[r²SCAN+rVV10] orthorhombic CI3F (Pnma), at 4.5 GPa (remark: doubtful): m_e* = 1.19 m₀
[HSE06] SrCa3Hf4Sb8 (R-3m), at 6 GPa: computed band gap E_g = 0.00 eV
[PET-OMat-S+D3(BJ) (machine-learned potential)] trigonal Mg3Be3Se5Te (P3m1): lowest zone-center optical phonon frequency (negative if imaginary) = 27.63 cm^-1
[HSEsol] trigonal RbK5P2 (P3m1): m_e* = 0.18 m₀
[PBEsol] monoclinic Ca4SiGe3 (Cm), on the lattice of Sr4SiGe3: electronic DOS in a window of about ±0.2 eV centered on the Fermi energy = 0.469 states/eV per atom, Hill shear modulus = 24.10 GPa, Hill Young's modulus E_H = 54.30 GPa, ν (Hill average) = 0.127, polycrystalline longitudinal elastic wave velocity v_l = 4.295 km/s, polycrystalline transverse sound velocity = 2.808 km/s
[LAK] trigonal GePb8C3 (P3m1), -0.5% biaxial strain in the (0001) plane: computed band gap E_g = 0.00 eV
[rVV10] triclinic C4H5BrClN3 (P-1), at 1 GPa (remark: doubtful): directionally averaged hole effective mass (harmonic mean) = 1.469 m₀
[mBEEF] Ti5Ir3 (Im-3m): formation energy = -0.78 eV atom⁻¹
[SOGGA] trigonal In6Ag2Ga (P-3m1): average volume per atom = 22.8 Å³/atom
[r2SCAN] monoclinic ZrTiSn2S8 (C2/m): ρ_calc = 3.820 g/cm3, average nearest-neighbor distance = 2.500 Å, a-axis lattice constant = 12.49 Å, b-axis length = 7.333 Å, c lattice constant = 7.185 Å, lattice parameter β (conventional cell) = 123.3 degrees
[BLYP] cubic Y2Si2O7 (Fd-3m), +1% uniaxial strain along [110] (remark: doubtful): directionally averaged hole effective mass (harmonic mean) = 1.584 m₀
[HSE06] monoclinic MnAu8Cu2 (C2/m), +1.5% biaxial strain in the (100) plane: total magnetic moment per atom = 0.40 μ_B/atom
[HSE06] orthorhombic K2TlPO4 (Imm2), +0.75% biaxial strain in the (001) plane: computed E_g (direct) = 5.069 eV, directionally averaged hole effective mass (harmonic mean) = 1.215 m₀, strain-induced change in total energy = 0.245 meV atom⁻¹, half-trace of the in-plane stress tensor (compression negative) = 0.514 GPa
[rev-vdW-DF2] rhombohedral Zn2STe (R3m): lowest zone-center optical phonon frequency (negative if imaginary) = 58.79 cm^-1
[MACE-MPA-0 (machine-learned potential)] cubic RuNiPtGa (F-43m): formation energy = -0.09 eV atom⁻¹
[LDA] rhombohedral Ba2CoB2O6 (R-3m), +1.2% biaxial strain in the (0001) plane (remark: doubtful: the average over energy may be far from the value at the Fermi level itself, and can even change the other way): electronic DOS in a window of about ±0.4 eV centered on the Fermi energy = 0.349 states/eV per atom
[HSE06] tetragonal Sr4Si3O10 (I4/mmm): formation energy = -2.88 eV atom⁻¹
[PBEsol] trigonal Au7Ni2 (P-31m) (remark: without LO-TO splitting): top zone-centre optical mode = 195 cm^-1
[r2SCAN] tetragonal InBi (P4/nmm), +2.4% biaxial strain in the (110) plane, other dimensions held: half-trace of the in-plane stress tensor (compression negative) = 1.360 GPa
[SevenNet-0 (machine-learned potential)] trigonal LaYSiN2O2 (P3m1): lowest zone-center optical phonon frequency (negative if imaginary) = 91.94 cm^-1
[PBEsol] cubic Zr4Fe7Ge6 (Im-3m), +1.5% biaxial strain in the (001) plane (remark: doubtful): total magnetic moment per atom = 0.29 μ_B/atom
[TASK] orthorhombic In2CuMnS4 (Amm2): total magnetic moment per atom = 0.52 μ_B/atom
[SevenNet-l3i5 (machine-learned potential)] tetragonal ZrTaNi2Ge4 (P4mm): average volume per atom = 15.4 Å³/atom
[LDA] tetragonal SnTe3 (P4/nmm), started as P4/nmm: electronic DOS in a window of about ±0.2 eV centered on the Fermi energy = 0.459 states/eV per atom